According to DD-r²SCAN, a defect pair of F at the O position and an O-site vacancy in corundum (aluminium oxide) (spin-polarized, total moment 0 μB at charge state +1 and 1 μB at charge state 0, not the lowest-energy structure but a metastable one at charge state +1) (remark: such values missed their lab check) has a photon energy of vertical emission on electron capture at charge +1, if radiative of 0.50 eV, a vertical electron photoionization energy of the defect in charge state 0 of 4.16 eV, an Eem for hole capture at q = 0 (vertical, if radiative) of 5.99 eV and a vertical optical ionization energy, hole to the valence band, initial charge state +1 of 9.64 eV.
At the HSE06 on r²SCAN+rVV10 geometries level, P42/nmc tetragonal ZrO2, La on 6.25% of cation sites, compensating O vacancies on 1.56% of O sites (polar-phase (111) in-plane lattice, ε∥ = +2%, this phase in its lowest-energy epitaxial orientation, single quasirandom Zr30La2O63 supercell) (remark: the same calculation in r2SCAN+rVV10 missed its lab check; the tetragonal cell is distorted, and is tetragonal only on average) shows a total energy difference with respect to the Pca2_1 ferroelectric film of -5.5 meV per formula unit.
According to ωB97M-V/C-PCM//B3LYP-D4, the aqueous cleavage of the Ga-O bond of Ga(OH)2(H2O)-OZn(OH)(H2O)2 (a cluster model of an oxide of In, Ga, Zn or Sn, such as IGZO or ITO) by H2O2 (keeping its O-O bond) (3 additional explicit water molecules, 1 M etchant, pathway in which the metal first binds the incoming group) (remark: this method missed its lab check; the change with temperature is unreliable; the metal has fewer neighbors than in many solids, so may react far more easily than its film; the metal may hold too few waters; ωB97M-V's barriers on metals are below measured ones; forms with a further bridge, which can be much lower, were left out) has a log10 of the Eyring rate constant per bond (s⁻¹) at 80 °C and 1 M etchant of 6.7.
At the RPBE//rev-vdW-DF2 level, the splitting of adsorbed AlH(CH3)2 into adsorbed Al(CH3)2 and one hydrogen adatom on Al-terminated Al3Ti(110) with aluminum predeposited at an areal density of 17.1 atoms/nm² (lateral cell area: 1.4 nm²) (remark: this method puts whole depositions too far uphill) shows a ΔEr (each adsorbed species calculated separately) of 0.29 eV.
At the B3LYP-D4/C-PCM with 12 explicit outer waters level, [Mn(C2H5O7P2)(H2O)4]⁻ dissolved in water (octahedral, sextet, ligand bound by 2 phosphoryl O, protonated at alcohol O and phosphoryl O; ligand, in any protonation state: 1-hydroxyethane-1,1-diphosphonate) shows a mean manganese–phosphoryl oxygen bond length of 2.177 angstrom, a mean Mn–O(water) bond distance of 2.249 angstrom, a H-bond count with outer waters (solute as donor) of 6 and a number of HOH···solute hydrogen bonds from the outer waters of 11.
According to HSE06 on r²SCAN geometries, an O atom (bonded to 2 In and 2 Zn at 1.95 to 2.29 Å) in amorphous In-Zn oxide (In:Zn = 2:1) (defect-free, quenched sample 4) (remark: such values missed their lab check; a learned potential made the glass) has a nuclear quadrupole coupling constant C_Q of ¹⁷O of 1.51 MHz.
At the r2SCAN level, a defect pair of Be at the B position and a N-site vacancy in c-boron nitride (lowest-energy configuration for each charge state) (remark: not checked against measurements) shows a relaxation volume ΔV_rel of the +1 charge state, Fermi energy at the valence band edge of 3.4 Å³, a relaxation volume in charge state +1 with the Fermi level at the conduction band minimum of 4.0 Å³, a dΔE_f/dε for (001) in-plane biaxial strain (positive in tension), q = +1, εF = 0 at the VBM of -132 meV/%, a strain sensitivity of the defect formation energy under [110] uniaxial tensile stress, signed minimum over orientations (q = +1, Fermi level at VBM) of -94 meV/% and a maximum strain derivative of the defect formation energy over orientations, uniaxial tension along [110], charge state +1, Fermi level at the VBM of -38 meV/%.
According to r2SCAN, Mo_Si at the CoSi2(111)/Ru(0001) coincidence interface (Si-terminated CoSi2) (one solute per 0.86 nm² of interface, lattice-matched at 7:13 surface cells with a 5.2° twist, mismatch strain of 2% and 2% taken up by Ru) (remark: not checked against measurements; an idealized interface, with no sites tried inside the Ru) has a segregation energy at the most stable site, relative to a substitutional site in bulk CoSi2 (negative = favorable segregation) of 0.02 eV.
At the HSE06 level, S on N's site next to Zr on Al's site in wurtzite AlN [P63mc] (charge 0, spin 1, about C3v symmetry, nucleus: Zr with 4 N at 2.12 to 2.46 Å and 1 S at 2.43 Å, part of the defect and with the most spin) shows a local spin population from Voronoi analysis of 1.044 electrons, a s-orbital spin population in the atom's PAW sphere of 0.059 electrons, a p contribution to the site's PAW-sphere spin magnetisation of -0.004 electrons, a d contribution to the site's PAW-sphere spin magnetisation of 0.688 electrons and a f-electron spin density integrated over the atomic PAW sphere of 0.001 electrons.
At the r2SCAN level, an O atom (bonded to 1 Ga and 3 Zn; 3.06 Å from the defect) at an O vacancy holding one H (charge -1; as H on metal; the missing O was bonded to 1 Ga and 2 Zn; nearest metals Zn at 1.3 Å, Zn at 2.0 Å, Ga at 2.7 Å, Ga at 3.2 Å and Ga at 3.4 Å) in amorphous Ga-Zn-O with Ga:Zn = 1:2 (remark: not checked against measurements; a learned potential made the glass; metals trap two of the electrons, and in HSE06 such forms are almost never as stable as charge +1; without the cell's charged background, about 0.2 eV higher per unit of positive charge; with the core hole its sign may differ) shows an initial-state O 1s binding energy relative to the average for oxygen in the defect-free film of -0.10 eV and an O 1s binding energy shift in the initial-state approximation, relative to the same atom without the defect of -0.10 eV.
According to r²SCAN molecular dynamics, one impact of a neutral 50 eV Ar atom on β-Si3N4(0001) with 6.0 NH2 and 6.0 NH per nm², after 6.0 exchanges per nm² of NH2 for Cl (incident along the normal, aimed at a point 0.1 Å from the highest Si atom, on a line that passes 1.00 Å from Cl 1.7 Å above the top and 0.10 Å from Si 0.1 Å below the top, slab at 0 K, depths below the host's highest atom, negative above it) (remark: one trajectory, not a mean) has an instantaneous depth of the bombarding particle 0.8 fs into the trajectory of -5.25 angstrom, an instantaneous depth of the bombarding particle 5 fs into the trajectory of -4.60 angstrom, an instantaneous depth of the bombarding particle 9.2 fs into the trajectory of -3.96 angstrom, an instantaneous depth of the bombarding particle 13.4 fs into the trajectory of -3.32 angstrom, an instantaneous depth of the bombarding particle 18.8 fs into the trajectory of -2.62 angstrom and an instantaneous depth of the bombarding particle 25.3 fs into the trajectory of -2.01 angstrom.
At the ωB97X-D3(BJ) level, an intermediate of the gas-phase silylation Pt(acac)2 + SiHCl3 → Pt(SiCl3)(acac) + Hacac (singlet, whose only reacting bonds are the old Pt-O and the new Pt-Si; Hacac: acetylacetone (enol), acac: acetylacetonate) shows a H–O distance (bond formed in the reaction) of 2.48 angstrom and a H–O Mayer BO (bond made in the reaction) of 0.00.
According to r²SCAN+rVV10, a surface Y atom (bonded to 5 O, and to O of the adsorbate; 1.5 Å below the adsorbate-free surface's top heavy atom; one of 3 alike) beside the adsorbed product of the step OH* + MeSO3H → O3SMe* + H2O on bixbyite-phase Y2O3(111) after hydroxylation, with 3.1 OH/nm² in bridging positions (coverage = 0.52/nm2) (remark: the product may have lower forms) has a smallest bond length d(Y–O) of 2.23 angstrom, a longest Y–O bond length of 2.28 angstrom and an Y–O bond length to the adsorbate of 2.43 angstrom.
At the LAK on r²SCAN geometries level, an O atom (bonded to 1 Ga and 3 Zn; 3.16 Å from the defect) at an O vacancy holding one H (charge +1; as H on metal; the missing O was bonded to 3 In and 1 Zn; nearest metals Zn at 1.9 Å, In at 2.1 Å, In at 2.2 Å, In at 2.8 Å and Zn at 3.0 Å) in non-crystalline In–Ga–Zn oxide with [In]:[Ga]:[Zn] = 5:1:3 (remark: such values missed their lab check; a learned potential made the glass) shows a nuclear quadrupole coupling constant C_Q of ¹⁷O of 1.61 MHz.
At the harmonic transition-state theory on r²SCAN+rVV10//rev-vdW-DF2 level, the dissociation of Co(CO)3(NO)* into Co(CO)3* and NO* on the Al/Co-terminated CoAl(110) surface precovered with 17.6 Co atoms per nm² (lateral cell area: 0.91 nm²) (remark: the same calculation in rev-vdW-DF2 missed its lab check on clean surfaces' barriers; the energy of spin polarization is rev-vdW-DF2's; no saddle was found on the path; the slab's lower magnetic state isn't used; may be too fast, as any rise to the separated fragments isn't counted) shows a log10 of the reaction probability per gas-surface collision at 300 °C of 0.0.
At the optB88-vdW//rev-vdW-DF2 level, CH3O* dissociation to HCHO* + H* at the (100) surface of iridium (remark: the same calculation in rev-vdW-DF2 missed its lab check) shows an energy barrier for the surface reaction from the adsorbed initial state of 0.69 eV.
At the r2SCAN level, an O atom (bonded to 1 In, 1 Ga and 1 Zn; 2.84 Å from the defect) at an O vacancy with one H 3.5 Å away (charge -1; as H on metal; the missing O was bonded to 3 In and 1 Zn; the metals nearest to the vacant site are Zn at 1.5 Å, Zn at 1.7 Å, Zn at 1.8 Å, Zn at 2.4 Å and Zn at 3.2 Å) in amorphous InGaZnO4 (remark: such values missed their lab check; a learned potential made the glass; metals trap two of the electrons, and in HSE06 such forms are almost never as stable as charge +1; includes a lasting rearrangement of the glass) shows a nuclear quadrupole coupling constant C_Q of ¹⁷O of -3.68 MHz and an electric field gradient asymmetry parameter of 0.70.
According to r²SCAN with HSE06 band edges + a polaron self-interaction correction, Cu at the Al position in ordered In0.25Al0.75P [P-43m] (alloy with an ordered atomic arrangement) (remark: this method missed its lab check on levels) has a zero-phonon line (ZPL) for electron capture at q = -1 of 0.94 eV, a reorganisation energy λ for electron capture by a centre of charge -1 of 0.15 eV, a mean energy of the phonons coupled to electron capture by a center of charge -1 of 34 meV, a lower limit on the Huang–Rhys factor for electron capture by a center of charge -1 of 4.5, a classical barrier height Eb for radiationless electron capture at defect charge -1 of 0.99 eV and a full width at half maximum of the emission band at 300 K for electron capture at charge -1 of 0.22 eV.
At the ωB97M-V/SMD//B3LYP-D4 level, neutral Si–O bond hydrolysis in Si(GeH3)3–OH (SiGe cluster model) in water (3 additional explicit water molecules, pure water, associative mechanism) (remark: this method missed its lab check; the vibrations don't confirm a saddle) shows a TS1 electronic energy relative to infinitely separated reactants (Si-O bond forming, H transferring) of 34.8 kJ mol⁻¹.
At the DD-RSH-CAM level, W at the Be position in alpha-beryllia (remark: spin-orbit coupling matters here, and is left out; less sure for a partly filled d or f shell; the host's gap may be too wide) shows a charge-state transition level (+1/0) referenced to the VBM of 7.15 eV, a charge-state transition level (+1/0) under the CBM of 4.51 eV, a charge-state transition level (0/−1) referenced to the VBM of 8.61 eV, a charge-state transition level (0/−1) under the CBM of 3.06 eV, a charge-state transition level (−1/−2) referenced to the VBM of 9.35 eV and a charge-state transition level (−1/−2) under the CBM of 2.31 eV.
At the ωB97M-V/SMD//B3LYP-D4 level, the second intermediate in the aqueous cleavage of the Si-O bond of Si(OH)3-OSi(CH3)3 (a cluster model of a silylated oxide or low-k film) by water (helped by H3PO4) (3 further explicit waters, etchant at 1 mol/L, associative path; at this point: adduct) shows a Wiberg bond index of the Si–O bond to the leaving group of 0.38, an IAO atomic charge at the Si centre of 1.88 e and a partial charge on the leaving oxygen from intrinsic atomic orbital analysis of -0.82 e.
At the ωB97M-V//r²SCAN+rVV10 level, CH3 adsorbed on bare monoclinic ZrO2(-111) (coverage 0.75 per nm², intact) (remark: not checked against measurements) shows an adsorption energy (negative if bound) of -0.48 eV.
At the r²SCAN+rVV10 level, a top Mn atom (originally bonded to 5 Cl) carrying 2 OiPr (the surface has 2 Cl fewer) on MnCl2(10-14) surface (A = 1.58 nm² per surface cell) shows a Bader charge of the Mn atom of 1.46 e, a combined Bader charge of the ligands of -1.40 e, an outward displacement of the Mn atom of 0.01 angstrom, a minimum Mn-surface bond length of 2.42 angstrom and a number of remaining Mn–surface bonds of 2.
At the PBEsol (partly with r²SCAN force constants) + T-matrix and Boltzmann transport level, the P interstitial in magnesia (MgO) (charge state -1, free-carrier scattering neglected, defect concentration 1 × 10²⁰ cm⁻³) (remark: the same calculation in r2SCAN missed its lab check on dopants that give free carriers; the defect's scattering is probably a little low) shows an average rate of phonon scattering by defects at 2 THz of 15 ns⁻¹, an average rate of phonon scattering by defects at 3 THz of 120 ns⁻¹, an average rate of phonon scattering by defects at 4 THz of 430 ns⁻¹, an average rate of phonon scattering by defects at 6 THz of 390 ns⁻¹, an average rate of phonon scattering by defects at 8 THz of 230 ns⁻¹ and an average rate of phonon scattering by defects at 12 THz of 320 ns⁻¹.